Simulation summary

bare monoclinic-phase HfO2 (-111) substrate, Cl atom (bonded to Mo; 4.0 Å above the adsorbate-free surface's top heavy atom) of intact adsorbed MoOCl4, surface coverage 0.76 nm⁻² by r2SCAN ΔSCF on r2SCAN+rVV10 geometries (remark: its lab check passed, but had no case like this; less sure, as electrons probably drifted into a level that the hole pulls down) => EB(Cl 2p3/2) (adsorbate-free surface E_vac = 0, calibrated to one experimental line) 203.80 eV